Calculated properties

crystal, space group, method, result
B2 Ca2 Co1 Fe1, P4̄m2, r²SCAN+rVV10, Co–B nearest-neighbor distance 1.97 Å; Fe–B nearest-neighbor distance 1.97 Å; Ca–Fe nearest-neighbor distance 2.94 Å
scheelite-type hafnium germanate, -, r²SCAN, Ge–O nearest-neighbor distance 1.77 Å; Hf–O nearest-neighbor distance 2.13 Å
Ag2ZnGeSe4, I-4, r²SCAN, Ge–Se nearest-neighbor distance 2.38 Å; Zn–Se nearest-neighbor distance 2.45 Å; Ag–Se nearest-neighbor distance 2.63 Å
Bi1 Fe1 Ir1 O6, P3̄1c, r²SCAN, Ir–O nearest-neighbor distance 1.96 Å; Fe–O nearest-neighbor distance 2.07 Å; Bi–O nearest-neighbor distance 2.19 Å
C₁₀H₁₆Cl₄CuN₂, P1, r²SCAN+rVV10, N–H nearest-neighbor distance 1.03 Å; H–C nearest-neighbor distance 1.08 Å; distance between nearest carbon atoms 1.38 Å; H–Cl nearest-neighbor distance 2.16 Å; Cu–Cl nearest-neighbor distance 2.23 Å
F5 O1 Ti2, I4/mmm, r²SCAN, Ti–O nearest-neighbor distance 1.79 Å; Ti–F nearest-neighbor distance 1.95 Å
Dy2 Mo2 O7, I4₁/a, r²SCAN+U, Mo–O nearest-neighbor distance 2.00 Å; Dy–O nearest-neighbor distance 2.23 Å
Ge3 Mn3 O15 Sr4, P6₃/m, r²SCAN, Ge–O nearest-neighbor distance 1.75 Å; Mn–O nearest-neighbor distance 1.90 Å; Sr–O nearest-neighbor distance 2.48 Å
SnGe2I6, C2/m, r²SCAN+rVV10, Ge–I nearest-neighbor distance 2.97 Å; Sn–I nearest-neighbor distance 3.15 Å
Hf2 In1 N1, P6₃/mmc, r²SCAN, Hf–N nearest-neighbor distance 2.25 Å; Hf–In nearest-neighbor distance 3.08 Å
Dy6Mn23, Fm-3m, r²SCAN, distance between nearest manganese atoms 2.60 Å; Dy–Mn nearest-neighbor distance 3.11 Å
MgHgSeS, R3m, r²SCAN+rVV10, Mg–S nearest-neighbor distance 2.49 Å; Hg–S nearest-neighbor distance 2.55 Å; Mg–Se nearest-neighbor distance 2.57 Å
Nb1 S4, C2/c, r²SCAN+rVV10, distance between nearest sulfur atoms 2.06 Å; Nb–S nearest-neighbor distance 2.49 Å
Ca5(BO3)3F, Cm, r²SCAN, B–O nearest-neighbor distance 1.37 Å; Ca–O nearest-neighbor distance 2.26 Å; Ca–F nearest-neighbor distance 2.36 Å
As2 Mg2 Sr1, P3̄m1, r²SCAN+rVV10, Mg–As nearest-neighbor distance 2.67 Å; Sr–As nearest-neighbor distance 3.19 Å
Sr2MnNbO6, I4/m, r²SCAN, Mn–O nearest-neighbor distance 1.88 Å; Nb–O nearest-neighbor distance 1.97 Å; Sr–O nearest-neighbor distance 2.61 Å
F1 Mo1 O4 Tm1, C2/m, r²SCAN, Mo–O nearest-neighbor distance 1.74 Å; Tm–F nearest-neighbor distance 2.14 Å
Bi3SbTe6, R-3m, r²SCAN+rVV10, Sb–Te nearest-neighbor distance 2.99 Å; Bi–Te nearest-neighbor distance 3.06 Å
Pd3 Te2, R32, r²SCAN, Pd–Te nearest-neighbor distance 2.68 Å
vanadyl molybdate, P4/n, r²SCAN+U+rVV10, V–O nearest-neighbor distance 1.61 Å; Mo–O nearest-neighbor distance 1.76 Å
Zr₂AlC MAX phase, P6₃/mmc, r²SCAN, Zr–C nearest-neighbor distance 2.30 Å; Zr–Al nearest-neighbor distance 3.06 Å
Cu3GaAl2Se6, C2, r²SCAN, Al–Se nearest-neighbor distance 2.40 Å; Cu–Se nearest-neighbor distance 2.41 Å; Ga–Se nearest-neighbor distance 2.43 Å
Cr4 Cu1 In1 Se8, F4̄3m, r²SCAN, Cu–Se nearest-neighbor distance 2.46 Å; Cr–Se nearest-neighbor distance 2.52 Å; In–Se nearest-neighbor distance 2.56 Å
Cs1 F6 Ni2, Fd3̄m, r²SCAN, Ni–F nearest-neighbor distance 1.92 Å; Cs–F nearest-neighbor distance 3.10 Å
C₅H₄N₂O₇U, P2₁/c, r²SCAN+rVV10, U–O nearest-neighbor distance 1.77 Å
tin monosulfide, Cmc2₁, r²SCAN+rVV10, Sn–S nearest-neighbor distance 2.61 Å
CrNb4S8, P63/mmc, r²SCAN, Cr–S nearest-neighbor distance 2.42 Å; Nb–S nearest-neighbor distance 2.45 Å
B2 C2 Ce1, P4/mbm, r²SCAN, B–C nearest-neighbor distance 1.53 Å; Ce–C nearest-neighbor distance 2.78 Å
chalcopyrite CuGaTe2, I-42d, r²SCAN+rVV10, Cu–Te nearest-neighbor distance 2.55 Å; Ga–Te nearest-neighbor distance 2.64 Å
wolframite InTaO4, P2/c, r²SCAN, Ta–O nearest-neighbor distance 1.89 Å; In–O nearest-neighbor distance 2.13 Å
Co1 Nb3 S6, P6₃22, r²SCAN, Co–S nearest-neighbor distance 2.41 Å; Nb–S nearest-neighbor distance 2.47 Å
La5 O12 Sn2, C2/m, r²SCAN, Sn–O nearest-neighbor distance 2.05 Å; La–O nearest-neighbor distance 2.40 Å